Simulation summary

W(110) with a terrace Cl coverage of 3.5 nm⁻², etch step *WO + *Cl → WOCl(g) (the W is an adatom, and takes Cl from the terrace), 1.13 nm² slab cell
functional: r2SCAN+rVV10
remark: not checked against measurements
reaction energy (to the adsorbed products, before desorption): -0.78 eV
reaction energy (to the adsorbed product in its lowest form found): -0.86 eV

amorphous mixed oxide of indium, gallium and zinc in the atomic proportions 1:2:1, Ga atom (bonded to 4 O at 1.81 to 1.89 Å) (the highest in coupling of 3 such), non-defective cell, melt-quench realization 4
functional: r²SCAN
remark: such values missed their lab check; a learned potential made the glass
quadrupole coupling C_Q of ⁷¹Ga: 18.7 MHz
field-gradient asymmetry η: 0.03

pristine freestanding hexagonal SiO2 bilayer with one NH3 molecule on it, at the top of the permeation barrier
functional: r2SCAN+rVV10
remark: within the noise
harmonic wavenumber of the guest with the sheet held still (11th highest mode): 95 cm-1

reaction in which H2O2 oxidizes the Si-Si bond of the silicon model cluster SiH(SiH3)2-SiH3 in water, reactants plus 3 explicit H2O, etchant conc. 1 M, multistep oxidative route
functional: B3LYP-D4/C-PCM
remark: this method missed its lab check
Gibbs energy rise at 25 °C (between the two points that set ωB97M-V's barrier): 130.1 kJ/mol

the reaction Ru(tmm)(CO)3* → Ru(CO)3* + tmm* on Ru(10-15), tmm: trimethylenemethane
functional: RPBE//rev-vdW-DF2
remark: an earlier saddle may be higher; it probably has a faster way to split; no saddle was found on the path
energy of the proposed path's top above the adsorbed reactant: 0.19 eV
energy of the proposed path's top relative to the gas-phase reactant: -2.05 eV

SiH2(NMe2)2 adsorbed on amorphous Al2O3 with 7.2 OH per nm², non-dissociative adsorption, θ = 0.90 nm⁻²
functional: HSE06-D3//r2SCAN+rVV10
remark: not checked against measurements; one small patch, and a learned potential made the glass; the surface is metastable, as it has a lower form
adsorption energy (negative if bound): -1.40 eV

monoclinic ZrO2 in P21/c, Ge on Zr's site next to a vacancy of O, in its lowest form at each charge
functional: HSE06
remark: not checked against measurements
change in formation energy at a hydrostatic volume change of -1.5% (charge +2, Fermi level at the valence band top): -58 meV
change in formation energy at a hydrostatic volume change of +1.5% (charge +2, Fermi level at the valence band top): 14 meV
change in formation energy at -2% biaxial strain in the (001) plane (charge +2, Fermi level at the valence band top): -538 meV
change in formation energy at -1% strain under uniaxial stress along [100] (charge +2, Fermi level at the valence band top): -79 meV
change in formation energy at +1% strain under uniaxial stress along [100] (charge +2, Fermi level at the valence band top): 70 meV

one V atom on defect-free freestanding single-layer GaSe
functional: RPBE on r2SCAN+rVV10 geometries
remark: not checked against measurements; the highest hop lies on one face, not in the crossing
barrier to pass through the sheet from its deepest site: 1.41 eV

the aqueous cleavage of the Si-N bond of Si(OH)3-NHSiH3 (a cluster model of silicon nitride) by water, 3 further explicit waters, in pure water, associative path
functional: ωB97M-V/SMD//B3LYP-D4
remark: this method missed its lab check; ωB97M-V's Si-N barriers are far below those from measured etch rates
Gibbs energy barrier at 25 °C (largest rise from the reactants or any minimum reached first): 88.9 kJ/mol
log10 of the Eyring rate per bond in s⁻¹ (25 °C, in pure water): -2.8

gas-phase dissociative ionization e⁻ + B(CH2SiMe3)Cl2 → BCl2 + CH2SiMe3⁺ (rearranged) + 2 e⁻
functional: r2SCAN-D4//ωB97X-D3(BJ)
remark: not checked against measurements
thermochemical threshold energy at 0 K: 10.86 eV

c-In2O3, Ge-N pair (GeIn–NO), charge +3, spin 1/2, on the In site with 6 O at a mean 2.19 Å, about C1 symmetry, nucleus: In with 5 O at 2.12 to 2.15 Å, 2.88 Å from the atom with the most spin
functional: HSE06
remark: the isotropic part lacks core polarization
principal ¹¹⁵In hyperfine value (smallest in size): -15.3 MHz
principal ¹¹⁵In hyperfine value (middle in size): -18.9 MHz
principal ¹¹⁵In hyperfine value (largest in size): -19.4 MHz

6-atom antimony nucleus on the surface of monolayer MoS2, most favorable adsorption geometry found, cluster unreacted with the surface
functional: HSE06+D3(BJ)//r2SCAN+rVV10
remark: the same calculation in r2SCAN+rVV10 missed its lab check
binding energy per atom against isolated adatoms (positive if bound): 2.06 eV
binding energy per atom against free atoms (positive if bound): 2.55 eV
energy to split into adsorbed clusters of 4 and 2 atoms: 1.51 eV

free pair of neutral magnesium and aluminum atoms, lowest potential curve found, separated-atom asymptote set to zero
functional: scalar-relativistic LDA
remark: not checked against measurements
interaction energy (2.4 Å apart): -0.384 eV
interaction energy (2.6 Å apart): -0.656 eV

low-density amorphous InGaZnO4 (4.75 g/cm³), In atom (bonded to 5 O; 3.96 Å from the defect) at interstitial H (charge -1; as H on metal; nearest metals Ga at 1.5 Å, Ga at 3.2 Å and In at 4.0 Å)
functional: r²SCAN
remark: not checked against measurements; a learned potential made the glass; usually not the lowest form at this charge; without the cell's charged background, about 0.2 eV higher per unit of positive charge; with the core hole its sign may differ
initial-state In 1s binding-energy shift (relative to its element's mean in the defect-free film): 0.25 eV
initial-state In 1s binding-energy shift (relative to the same atom without the defect): 0.00 eV

CH2CHCH2 adsorbed on Co/Si-terminated CoSi(100)
functional: rev-vdW-DF2
shortest bond from adsorbate C to surface Si: 1.93 Å
shortest bond from adsorbate C to surface Co: 2.08 Å
longest C-H bond length within the adsorbate: 1.10 Å
longest C-C bond length within the adsorbate: 1.51 Å

C in Fd-3m, Al on C's site, charge -1, atom: C with 3 C at 1.50 Å and 1 Al at 1.77 Å, 1.8 Å from the defect
functional: PBEsol ΔSCF on r2SCAN geometries
remark: such values missed their lab check
core-level C 1s binding-energy shift (relative to the perfect crystal): -2.99 eV

gas-phase reaction SnCl3Br → SnCl2Br + Cl
functional: a collision-limit estimate on ωB97M(2)//PBE0-D3(BJ)
remark: not checked against measurements
log10 of an upper bound on the high-pressure rate constant in s⁻¹ (200 °C): -21.0
log10 of an upper bound on the high-pressure rate constant in s⁻¹ (300 °C): -14.3
log10 of an upper bound on the high-pressure rate constant in s⁻¹ (400 °C): -9.6

bare Mo(110), O atom (in C5MoO5; bonded to C, and to 3 Mo of the surface) of the adsorbed product of the step Mo(CO)6 → Mo(CO)5* + CO*, coverage 0.89 per nm²
functional: r2SCAN on r2SCAN+rVV10 geometries
remark: the product may have lower forms
Bader charge of O (ground state): -1.18 e
Bader charge of O (with the core hole, counting its charge): -0.79 e
adsorbate's gain of Bader electrons with the core hole (which overstates the charge transfer): 0.80

Cl/Ge(100), coverage 6.3 Cl nm⁻², adsorbed on the clean p(2×2) buckled-dimer reconstruction, reaction Cl(g) → Cl(surface), 1.28 nm² slab cell
functional: RPBE//r2SCAN+rVV10
remark: r2SCAN+rVV10 missed its lab check on metals
mean reaction energy (from zero up to this coverage): -3.03 eV

extra Cu atom in amorphous SiO2 with one OH group per six Si, in the +2 charge state, mean over the most stable site of each cell
functional: r²SCAN
remark: this method missed its lab check; the glass is a bond-switching model
distance from Cu to its nearest atom: 1.92 Å

gaseous Ru(OH), name: hydroxoruthenium
functional: ωB97M-V//ωB97X-D3(BJ)
remark: not checked against measurements; unsure, as CCSD(T) disagrees; a ground state's spin is unsure
adiabatic electron affinity: 0.84 eV

gas-phase reaction Bi(NHtBu)3 → Bi(NH2)(NHtBu)2 + Me2C=CH2
functional: transition-state theory on ωB97M-V//PBE0-D3(BJ)
remark: not checked against measurements
log10 of the high-pressure rate constant in s⁻¹ (200 °C): -16.4
log10 of the high-pressure rate constant in s⁻¹ (300 °C): -11.1
log10 of the high-pressure rate constant in s⁻¹ (400 °C): -7.4

Si(110), with one H on each top Si atom, etch step (*Si)SiF3 + HF(g) + NH3(g) → *SiH + NH3(g) + SiF4(g) (HF breaking the last Si-Si back bond, with NH3 as the proton's relay; once the site has reacted with 2 HF), 1.25 nm² cell
functional: HSE06-D3(BJ)//r2SCAN+rVV10 with a CCSD(T) cluster correction
remark: not checked against measurements
co-adsorption energy of both molecules before reaction (negative if bound): -0.78 eV

wurtzite GaN alloyed with Mg and Hf at 12.5% and 12.5% of the cation sites, respectively, zero stress, one Ga36Mg6Hf6N48 special quasirandom structure (SQS)
functional: r2SCAN+rVV10
volume per cation site: 23.85 Å³
c/a ratio: 1.596
mean internal parameter u: 0.3823

bare copper(111), tricarbonyl(trimethylenemethane)ruthenium adsorbed on a full inhibitor layer of 2,2,6,6-tetramethyl-3,5-heptanedione (enol) (bound by Hthd → C11H19O2* + ½ H2; 1.3 per nm²), in-plane cell area 1.48 nm²
functional: transition-state theory on r2SCAN+rVV10
remark: not checked against measurements; the inhibitors move aside, over an unknown barrier; with estimated vibrations
Arrhenius activation energy of molecular desorption (250 °C): 0.64 eV
log10 of the prefactor of molecular desorption in s⁻¹ (250 °C): 17.1
log10 of the rate constant of molecular desorption in s⁻¹ (150 °C): 9.4
log10 of the rate constant of molecular desorption in s⁻¹ (250 °C): 10.9
log10 of the rate constant of molecular desorption in s⁻¹ (350 °C): 11.9

BuSH adsorbed on bare NiAl(110), non-dissociative adsorption, θ = 1.08 nm⁻²
functional: rev-vdW-DF2
shortest bond from adsorbate S to surface Ni: 2.28 Å

amorphous Ga-Zn mixed oxide with a molar Ga-to-Zn ratio of 5:1, O atom (neighbours Ga at 1.82 Å (which has 3 O), Ga at 1.91 Å (5 O), Zn at 1.97 Å (5 O); 2.67 Å from the defect) at an O vacancy holding one H (charge 0; as H on metal; the missing O was bonded to 2 Ga and 1 Zn; nearest metals Ga at 1.7 Å, Ga at 1.8 Å, Zn at 2.4 Å, Ga at 2.9 Å and Ga at 3.1 Å)
functional: r²SCAN
remark: a learned potential made the glass; this form is never the stable one in HSE06
net s spin on the atom (in its PAW sphere): 0.003 electrons
net p spin on the atom (in its PAW sphere): 0.062 electrons

Al substituting for Si at the Σ9 (221)[1-10] symmetric tilt grain boundary in fluorite CoSi2, most favorable segregation site, 1 solute per 1.27 nm²
functional: r²SCAN
shortest Al-Co distance from the solute: 2.42 Å
shortest Al-Si distance from the solute: 2.65 Å
Bader charge of the Al solute: 2.12 e
Voronoi volume of the Al solute: 15.4 Å³

gaseous MoCl2Br, name: bromodichloromolybdenum
functional: r2SCAN-D4//ωB97X-D3(BJ)
remark: not checked against measurements
vertical ionization energy: 8.77 eV
adiabatic ionization energy: 8.65 eV
vertical electron affinity: 1.74 eV
adiabatic electron affinity: 2.39 eV
anion vertical detachment energy: 2.96 eV

amorphous In-Zn mixed oxide with a molar In-to-Zn ratio of 1:1, In atom (bonded to 5 O at 2.03 to 2.21 Å), non-defective cell, melt-quench realization 2
functional: HSE06 on r2SCAN geometries
remark: such values missed their lab check, which had only other elements; a learned potential made the glass; the sign means little, as η is near 1
quadrupole coupling C_Q of ¹¹⁵In: 209 MHz

amorphous In-Ga oxide (In:Ga = 1:5), O atom (of those within 4 Å) whose 1s level changes most at an O vacancy (charge 0)
functional: LAK on r2SCAN geometries
remark: such values missed their lab check; a learned potential made the glass; some sites include a lasting rearrangement of the glass
size of the quadrupole coupling C_Q of ¹⁷O (mean over 8 sites): 4.72 MHz
size of the quadrupole coupling C_Q of ¹⁷O (lowest of 8 sites): 2.88 MHz
size of the quadrupole coupling C_Q of ¹⁷O (highest of 8 sites): 6.03 MHz
scatter (1σ) of the size of the quadrupole coupling C_Q of ¹⁷O (over 8 sites): 0.92 MHz
size of the quadrupole coupling C_Q of ¹⁷O (mean over the 4 sites where it's bonded to 3 Ga): 4.97 MHz
size of the quadrupole coupling C_Q of ¹⁷O (mean over the 3 sites where it's bonded to 1 In and 2 Ga): 5.01 MHz

SiHI3* -> SiI3* + H* on δ-Ni2Si(100) with Ni termination, in the b < a < c setting
functional: harmonic transition-state theory on optB88-vdW//rev-vdW-DF2
remark: the same calculation in rev-vdW-DF2 missed its lab check on barriers; it probably has a faster way to split
log10 of the forward rate constant in s⁻¹ (200 °C): 12.9
log10 of the forward rate constant in s⁻¹ (300 °C): 13.0
log10 of the forward rate constant in s⁻¹ (400 °C): 13.0
log10 of the backward rate constant in s⁻¹ (300 °C, per site at unit coverages): 7.7
log10 of the reaction probability per collision from the gas (300 °C): 0.0